TiMo₃Se₂Te₆ (P3m1)
functional: DFT (LDA)
average DOS within approximately ±0.4 eV of the Fermi level: 0.330 states/eV per atom

NiAs-type ScTe, Mg substituting for Sc, with 5.56% magnesium
functional: SCAN
average DOS within approximately ±0.4 eV of the Fermi level: 0.725 states/eV per atom